First-principles data

r2SCAN + one-dimensional multiphonon theory with HSE06 coupling gives an interstitial C atom (C_i) in monoclinic HfO2 (total magnetization (μB): 1 for q = -3, 0 for q = -4, metastable minimum for q = -3) (remark: one charge is never the lowest (negative U); the same atoms are lower as another defect; the host also self-traps holes; from an extrapolated curve; other routes probably dominate; such values missed their lab check badly, and real capture can be far faster) a σp(T = 300 K) for direct multiphonon capture of a hole at a defect of charge -4 of 2.8e-24 cm².